DFT results

Crystal; Symmetry; System; Theory; Remark; Result; experimental value
Ag4Sn; R-3m; -; r²SCAN+rVV10; -; "crystal density 10.05 g/cm³; E_coh 3.20 eV per atom; density of states at the Fermi level 0.236 per eV per atom"; Ag4Sn (Mg type (hP2), P63/mmc): density = 10 g/cm³
triclinic Ca3As2O6; P-1; -; DFT-r2SCAN; -; "lattice contribution to the thermal conductivity along a at 300 K (Boltzmann transport, r2SCAN functional) 2.11 W m⁻¹ K⁻¹; κ_lat,b (300 K, BTE, r2SCAN) 1.51 W m⁻¹ K⁻¹; lattice thermal conductivity κ_L in the c direction at 300 K from the phonon BTE with the r2SCAN functional 2.16 W m⁻¹ K⁻¹; Λ at κ_cum/κ_L = 0.5 (r2SCAN phonon BTE, 300 K) 21.2 nm; direction-averaged phonon thermal conductivity of the isotopically pure crystal at 300 K from the Boltzmann transport equation with r2SCAN 1.91 W m⁻¹ K⁻¹; four-phonon contribution to the total scattering rate of heat-carrying phonons at 300 K (BTE, r2SCAN) 6.5 %"; -
tetragonal Ag2CdGeTe4; I-4; temperature: 300, bands: hse06, carriers: electrons, doping: 19; r²SCAN's bands fitted to HSE06's (with spin-orbit coupling); -; HSE06 band gap of the underlying bands, including spin–orbit coupling 0.75 eV; -
monoclinic B4O3N2; P2_1/m; -; DFT-HSE06; -; calculated E_g^dir 6.33 eV; -
monoclinic KInSb3P; P2_1/m; -; Boltzmann equation in r²SCAN; -; "off-diagonal share of the lattice thermal conductivity at 300 K from r2SCAN Boltzmann transport 2.54 %; highest-to-lowest directional ratio of lattice thermal conductivity κ_l at 300 K obtained by solving the BTE with r2SCAN force constants 4.51; r2SCAN BTE phonon thermal conductivity κ_ph in the direction of poorest heat conduction at 300 K 0.95 W m⁻¹ K⁻¹; mean relative phonon linewidth at 300 K (BTE, r2SCAN) 1.40 %; mean κ_lat at T = 300 K obtained by solving the phonon Boltzmann equation with r2SCAN force constants 2.35 W m⁻¹ K⁻¹"; -
orthorhombic Mg2AlSbN4; Pmn2_1; -; DFT-r2SCAN; -; formation energy -0.8 eV per atom; -
KCuO2; Cmcm; temperature: 300; Boltzmann equation in r²SCAN+U; -; "average lattice thermal conductivity at 300 K from the Boltzmann transport equation with r2SCAN+U 6.26 W m⁻¹ K⁻¹; smallest principal value of the r2SCAN+U lattice thermal conductivity tensor at 300 K 2.10 W m⁻¹ K⁻¹; r2SCAN+U anisotropy ratio (max/min) of the lattice thermal conductivity at 300 K 6.3; mean relative phonon linewidth at 300 K (r2SCAN+U) 2.5 %; κ_C/(κ_P + κ_C) at T = 300 K (r2SCAN+U phonon BTE) 4.00 %"; -
indium β-alumina (InAl11O17); -; -; DFT-r2SCAN; -; "shear modulus G 84 GPa; Young's modulus 217 GPa"; -
Sc2Hf5N8; I4/mmm; wavelength: 633, thickness: 10; PBEsol, for the best-conducting or the mean polarisation; -; lowest plasmon energy for the most conductive or the average polarisation 1.65 eV; -
tetragonal Ba10O9; P4/mmm; -; r²SCAN+rVV10; -; incompressibility 67 GPa; -
monoclinic CdZnTeS; Cc; -; DFT-HSE06; -; "calculated E_g^dir 1.90 eV; crystal density 5.21 g/cm³; decomposition energy (negative if stable) 78 meV per atom"; -
ScNi2B2C; Cmcm; -; anisotropic Eliashberg theory in r²SCAN; -; anisotropic Eliashberg Tc with the r2SCAN functional (incl. SOC correction, if any) 0.0 K; -
tetragonal CaSnTe2; P4/nmm; carriers: holes; a model fitted to full electron-phonon transport (PBEsol, on bands fitted to HSE06's, with spin-orbit coupling); -; highest direction-averaged hole power factor (PF), modeled by a fit to full matrix elements 52 μW/(cm K²); -
tetragonal CdIn2SiP4; I-42m; -; DFT-r2SCAN; -; net magnetization 0.0 μ_B/atom; -
monoclinic Li4Al8Nb3VN16; P2_1; -; DFT-r2SCAN; -; "shear modulus G 77 GPa; Young's modulus 196 GPa"; -
rhombohedral CaCo3Ti4O12; R3; -; r²SCAN+U, with HSE06's ε∞; -; "highest Γ-point phonon frequency including LO–TO splitting 802 cm-1; highest principal index of refraction 2.37"; -
cubic Lu3Cu3Sb4; I-43d; temperature: 300; derived from AMSET without the carriers' screening of phonons (r²SCAN's bands fitted to HSE06's, with spin-orbit coupling), and from the phonons' Boltzmann equation (r²SCAN+rVV10); -; maximum p-type thermoelectric figure of merit at 600 K (κ_L scaled from 300 K) 1.44; -
orthorhombic Sr6Ge5N2; Pmmn; -; r²SCAN+rVV10; -; formation energy -0.8 eV per atom; -
monoclinic Cu2Nb4O11; P2_1; -; r²SCAN+U; -; crystal density 5.29 g/cm³; -
La3AlCrS7; P63; -; DFT-HSE06; -; "calculated E_g^dir 1.72 eV; calculated band gap in the presence of spin-orbit coupling 1.70 eV"; -
orthorhombic Be2PH; Cmcm; element: P; GIPAW in r²SCAN-L, on the structure from r²SCAN; -; "⟨δ_iso⟩ of ³¹P -538 ppm; largest span Ω of the ³¹P shielding tensor 33 ppm"; -
hexagonal TiMnB4; P6/mmm; -; DFT-r2SCAN; -; net magnetization 0.0 μ_B/atom; -
rhombohedral GaAsSe; R-3m; temperature: 600, bands: hse06, carriers: electrons, doping: 19; AMSET without the carriers' screening of phonons (r²SCAN's bands fitted to HSE06's, with spin-orbit coupling); -; "electron mobility at 600 K (AMSET) 110 cm2/V·s; μ_e (AMSET, 600 K, second-best axis) 122 cm2/V·s; relative contribution of polar optical phonons to electron scattering in the pure crystal at 600 K 75 %; electron POP scattering rate at 600 K (undoped crystal) 39.7 per ps; electron drift mobility μ computed using AMSET at a carrier density of 10¹⁹ cm⁻³ and 600 K 79 cm2/V·s; electron conductivity σ_n at 600 K (10¹⁹ electrons/cm³, AMSET) 126 S/cm"; -
tetragonal NdNbO4 (neodymium niobate); I4_1/amd; -; r²SCANh; 4f moments left out; net magnetization 0.0 μ_B/atom; -